NH2NH(ads) on Ru(0001) at a preadsorbed TMM coverage of 2.0 nm⁻² (1.02 nm² cell, tmm: trimethylenemethane) was studied in rev-vdW-DF2, where its shortest bond from adsorbate N to surface Ru equals 2.11 Å, its N-H bond length within the adsorbate equals 1.03 Å and its N-N bond length within the adsorbate equals 1.45 Å.